Simulation summary

K4In3RuO8 (space group R-3m) / r2SCAN / hole mass (in the ab plane) 4.1 m_e
NaLi2CuBr4 (space group I-42m) / r²SCAN+rVV10 / hole mass (in the ab plane) 27 m_e / hole mass (along c) 46 m_e
Pa2S5 (space group C2/c) / r2SCAN / hole mass (at 6° from the normal to the bc plane) 0.19 m_e / hole mass (at 6° from c) 0.58 m_e / hole mass (along b) 0.67 m_e
C18H26Cl2N2 (space group P-1) / r²SCAN+rVV10 / hole mass (along [1−10]) 1.6 m_e
K2YbMgP2 (space group P-4m2) / r²SCAN+rVV10 / hole mass (in the ab plane) 47 m_e
Li4AlSbO6 (space group C2) / r2SCAN / hole mass (at 9° from [101]) 1.2 m_e / hole mass (at 9° from [10−1]) 4.1 m_e / hole mass (along b) 4.2 m_e
NaLuSiO4 (space group Pnma) / r2SCAN / hole mass (along b) 2.3 m_e / hole mass (along a) 7.1 m_e / hole mass (along c) 9.9 m_e
RbKNa2Li12Si4O16 (space group I4/m) / r2SCAN / hole mass (in the ab plane) 4.6 m_e / hole mass (along c) 4.6 m_e
alpha-VO(SO4) (space group P4/n) / r²SCAN+U+rVV10 / hole mass (in the ab plane) 6.4 m_e / hole mass (along c) 16 m_e
tetragonal tungsten bronze Ba3TiTa4O15 (space group P4/mbm) / r2SCAN / hole mass (along c) 1.9 m_e
ZnTeO3 (space group Pbca) / r2SCAN / hole mass (along c) 2.1 m_e / hole mass (along b) 3.4 m_e / hole mass (along a) 4.2 m_e
CaSnF6 (space group P312) / r2SCAN / hole mass (in the ab plane) 34 m_e / hole mass (along c) 42 m_e
Li3P7 (space group P212121) / r2SCAN / hole mass (along a) 1.1 m_e / hole mass (along c) 2.5 m_e / hole mass (along b) 3.0 m_e
ZnCoTi(PO4)3 (space group R3c) / r²SCAN+U / hole mass (in the ab plane) 2.0 m_e / hole mass (along c) 12 m_e
CaCdSbI (space group R-3m) / r²SCAN+rVV10 / hole mass (in the ab plane) 0.44 m_e / hole mass (along c) 40 m_e
MgZn2O3 (space group Imm2) / r2SCAN / hole mass (along a) 0.69 m_e / hole mass (along c) 2.7 m_e / hole mass (along b) 10 m_e
Hf7ZrO16 (space group I-4m2) / r2SCAN / hole mass (in the ab plane) 2.3 m_e / hole mass (along c) 1.6 m_e
NaPdAlF6 (space group P-31c) / r2SCAN / hole mass (in the ab plane) 13 m_e
Al2TiCl8 (space group C2/c) / r²SCAN+U+rVV10 / hole mass (along b) 12 m_e
Y2Te3 (space group C2/m) / r²SCAN+rVV10 / hole mass (normal to the ab plane) 0.43 m_e / hole mass (along a) 0.52 m_e / hole mass (along b) 0.54 m_e
KFeSe2 (space group C2/c) / r²SCAN+rVV10 / hole mass (at 13° from c) 0.65 m_e / hole mass (along b) 1.1 m_e / hole mass (at 13° from the normal to the bc plane) 5.0 m_e
LiMnH4P4O14 (space group P-1) / r²SCAN+U+rVV10 / hole mass (at 2° from [101]) 30 m_e
NaSc2PaO6 (space group R3) / r2SCAN / hole mass (in the ab plane) 3.5 m_e / hole mass (along c) 6.7 m_e
Na2TlRhO4 (space group P2/m) / r2SCAN / hole mass (at 3° from c) 0.72 m_e / hole mass (along b) 3.9 m_e / hole mass (at 3° from the normal to the bc plane) 5.6 m_e